Simulation summary

At the r²SCAN level, an In atom (with a share of the trapped electrons; neighbours O at 2.16, 2.19, 2.29 and 2.33 Å; nearest metal Ga at 2.70 Å; 4.15 Å from the defect) at interstitial H (charge -1; as a hydroxyl; nearest metals In at 2.4 Å, In at 2.5 Å, Zn at 2.6 Å, Zn at 2.8 Å and Ga at 3.1 Å) in underdense amorphous InGaZnO<sub>4</sub> of density 5.24 g/cm³ (remark: such values missed their lab check, which had only other elements; a learned potential made the glass; metals trap two of the electrons, and in HSE06 such forms are almost never as stable as charge +1; includes a lasting rearrangement of the glass) shows a quadrupole coupling C_Q of ¹¹⁵In of -290 MHz and a field-gradient asymmetry η of 0.38.
At the HSE06 on r2SCAN geometries level, an In atom (with a share of the trapped electrons; neighbours O at 2.06, 2.07, 2.18 and 2.18 Å; nearest metal In at 2.72 Å; 2.48 Å from the defect) at interstitial H (charge -1; as a hydroxyl; nearest metals Ga at 2.3 Å, In at 2.5 Å, In at 2.5 Å, In at 2.8 Å and Ga at 2.9 Å) in amorphous In-Ga-Zn oxide (In:Ga:Zn = 3:1:1) (remark: such values missed their lab check, which had only other elements; a learned potential made the glass; it may ionize in a larger cell; metals trap two of the electrons, and in HSE06 such forms are almost never as stable as charge +1; includes a lasting rearrangement of the glass) shows a quadrupole coupling C_Q of ¹¹⁵In of -214 MHz and a field-gradient asymmetry η of 0.80.